First-principles data

With r2SCAN meta-GGA, we obtain for RuCo3Sc4 [P4/mmm, no. 123] an enthalpy of formation of -0.37 eV per atom.
Calculations on RhZr3O [Cmcm, no. 63] with Boltzmann equation in r²SCAN (remark: without scattering by electrons; metallic, and in good metals electrons carry most of the heat; the lattice part leaves out scattering by electrons, so may be too high) yield a ratio of largest to smallest principal lattice thermal conductivity at room temperature from the phonon Boltzmann equation at the r²SCAN level of 1.48, a r2SCAN BTE phonon thermal conductivity κ_ph in the direction of poorest heat conduction at room temperature of 3.36 W m⁻¹ K⁻¹ and an avg. lattice thermal conductivity (LTC) at room temperature with the r2SCAN meta-GGA of 4.3 W m⁻¹ K⁻¹.
Calculations on the (100) surface of CaLa2S4 [I-42d] with r²SCAN+rVV10 (remark: may be polar) yield a surface energy γ of 1.18 J m-2.
With Boltzmann equation in r²SCAN, we obtain for Ga3Sr3N5 [P-1, no. 2] a relative coherence contribution to the lattice thermal conductivity at room temperature (BTE, r2SCAN) of 9.40 %, a ratio of largest to smallest principal lattice thermal conductivity at room temperature from the phonon Boltzmann equation at the r²SCAN level of 1.33, a r2SCAN BTE phonon thermal conductivity κ_ph in the direction of poorest heat conduction at room temperature of 3.26 W m⁻¹ K⁻¹, an average frequency-normalised phonon broadening at room temperature at the r2SCAN level of 2.0 % and an average lattice thermal conductivity at room temperature from the Boltzmann transport equation with r2SCAN of 3.67 W m⁻¹ K⁻¹.
Calculations on magnesium orthovanadate [Cmce, no. 64] (temperature: 300, mass of: Mg, mass: 65.4) with Boltzmann equation in r²SCAN, with Mg's mass set to 65.4 yield an orientation-averaged phonon thermal conductivity at room temperature from the Boltzmann transport equation using r²SCAN and a modified mass for one element of 7.30 W m⁻¹ K⁻¹, a lattice thermal conductivity along the most conductive direction at room temperature (BTE, r2SCAN, atomic mass of one element changed) of 8.12 W m⁻¹ K⁻¹, a minimum over directions of the lattice thermal conductivity κ_l at room temperature from r2SCAN Boltzmann transport with mass substitution on one element of 6.35 W m⁻¹ K⁻¹, a r2SCAN-BTE phonon thermal conductivity anisotropy factor (highest/lowest direction) at room temperature after changing the atomic mass of one element of 1.28, a direction-averaged κ_L at room temperature without isotope scattering (r2SCAN phonon BTE, modified atomic mass for one element) of 7.39 W m⁻¹ K⁻¹ and a r²SCAN BTE mode-averaged phonon linewidth normalized by frequency at room temperature with mass substitution on one element of 1.90 %.
With r²SCAN+rVV10, we obtain for Ge2Te3 [P-31m, no. 162] (remark: without scattering by electrons) a κ_lat along the a axis at room temperature from the phonon Boltzmann equation in r2SCAN of 2.39 W m⁻¹ K⁻¹, a lattice contribution to the thermal conductivity along b at room temperature (Boltzmann transport, r2SCAN meta-GGA) of 2.39 W m⁻¹ K⁻¹, a lattice thermal conductivity along [001] at room temperature obtained by solving the BTE with r2SCAN force constants of 0.95 W m⁻¹ K⁻¹ and a lattice contribution to the thermal conductivity at room temperature, maximized over direction (Boltzmann equation, r2SCAN functional) of 2.39 W m⁻¹ K⁻¹.
Calculations on a (100)-oriented ordered Hf1.5Zr0.5N surface [C2/m, no. 12] with r2SCAN meta-GGA yield a surface energy γ of 2.31 J m-2.
Calculations on V3Sr2O9 [Cc, no. 9] with r²SCAN+U yield an enthalpy of formation of -2.85 eV per atom.
Calculations on Sr2Ti3O8 [C2/m] with r²SCAN+U yield an enthalpy of formation of -3.38 eV per atom.
Calculations on Ca4Al6O12S [I-43m] with r2SCAN meta-GGA yield a ρ_calc of 2.47 g/cm^3, a decomposition energy (negative if stable) of 11 meV atom⁻¹ and a cohesive energy of the solid of 6.15 eV per atom.
With HSE06 hybrid DFT, we obtain for MgZn2As2O8 [P21/c, no. 14] an enthalpy of formation of -1.69 eV per atom.
Calculations on the (11-20) surface of Ir2Ge3 [R-3c] with r2SCAN meta-GGA yield a surface energy γ of 1.21 J m-2.
Calculations on the (102) surface of Ag2CdGeTe4 [I-42m] with r2SCAN meta-GGA yield a surface energy γ of 0.29 J m-2.
Calculations on NaAs [P212121] with HSE06 hybrid DFT yield a theoretical energy band gap of 1.14 eV.
With r2SCAN meta-GGA, we obtain for the (10-11) surface of Y2Fe12Co5 [R-3m] a surface energy γ of 2.02 J m-2.
With r2SCAN meta-GGA, we obtain for the (101) surface of Ir5In2Sn5 [I4mm] a surface energy γ of 1.31 J m-2.
Calculations on Ga9Pt2Lu3 [Imm2, no. 44] with r2SCAN meta-GGA yield a ρ_calc of 10.13 g/cm^3, a decomposition energy (negative if stable) of 43 meV atom⁻¹, a cohesive energy of the solid of 4.24 eV per atom and an electronic density of states at the Fermi level N(E_F) of 0.32 per eV per atom.
Calculations on GaMgCuSe3 [Cm, no. 8] with r²SCAN+rVV10 yield a ρ_calc of 4.74 g/cm^3, a decomposition energy (negative if stable) of 42 meV atom⁻¹ and a cohesive energy of the solid of 3.67 eV per atom.
Calculations on Al3O3N [R-3m, no. 166] with Boltzmann equation in the hybrid HSE06 yield a relative weight of the Wigner coherence term in κ_lat at room temperature (BTE with the HSE06 hybrid functional) of 1.64 %, a max-to-min anisotropy ratio of the phonon thermal conductivity at room temperature from HSE06 BTE calculations of 1.10, a smallest principal value of the HSE06 BTE lattice thermal conductivity tensor at room temperature of 40.28 W m⁻¹ K⁻¹, a mean relative phonon linewidth at room temperature (BTE, HSE06) of 0.67 %, a mean phonon thermal conductivity at room temperature from Boltzmann transport with the HSE06 hybrid functional of 41.63 W m⁻¹ K⁻¹ and an average lattice thermal conductivity at room temperature for a grain size of 20 nm (HSE06) of 10.9 W m⁻¹ K⁻¹.
With r²SCAN+rVV10, we obtain for the (001) surface of RbScF4 [Pmmn] an ionisation energy of 6.47 eV.
With r²SCAN+rVV10, we obtain for NaCl-type lanthanum arsenide a K_0 of 72 GPa. Experimentally, LaAs (Fm-3m) has a bulk modulus of 92 GPa.
With r²SCAN+rVV10, we obtain for Hf2ThN4 [Cmcm, no. 63] an average volume per atom of 13.2 A^3/atom.
With HSEsol, we obtain for silver tellurite [P21/c, no. 14] a theoretical minimum direct energy gap of 3.31 eV, a ρ_calc of 7.24 g/cm^3 and a decomposition energy (negative if stable) of 64 meV atom⁻¹.
With r2SCAN meta-GGA, we obtain for lanthanum(III) tungstate [C2/c, no. 15] a proportion of the positive part of the thermal expansion coefficient α at room temperature cancelled by phonons with Grüneisen parameter γ < 0, from the r2SCAN functional of 12 %, an α_V/3 at room temperature (r2SCAN, full QHA) of 6.5 10⁻⁶/K, a maximum directional CTE α_max (r2SCAN, 300 K) of 9.4 10⁻⁶/K, a lowest principal thermal expansivity at room temperature from r²SCAN of 0.9 10⁻⁶/K and a lowest axial thermal expansion coefficient α_min at room temperature from r²SCAN of 0.9 10⁻⁶/K.